Computed values

Task: estimate the r2SCAN result for rhombohedral Ca<sub>3</sub>La<sub>2</sub>Zn<sub>5</sub>Se<sub>4</sub> in No. 166.
Answer: E<sub>f</sub> -1.44 eV atom⁻¹

Q: What does r2SCAN give for CsBaLuF6 in R3?
A: The E<sub>f</sub> is -3.95 eV atom⁻¹.